Within PET-MAD-S 1.6 (machine-learned potential), Ca<sub>3</sub>MgCuSe<sub>5</sub> [#44] (remark: doubtful: the cell and its end members may not have kept one structure) is found to have an energy of mixing from Mg4CuSe5 and Ca4CuSe5 in the Immm structure of 28.26 meV/atom.
Within LDA, CaMg<sub>3</sub>CuSe<sub>5</sub> [#44] (remark: doubtful: it includes the strain energy of another functional's geometry) is found to have an energy of mixing from Mg4CuSe5 and Ca4CuSe5 in the Immm structure of 12.77 meV/atom.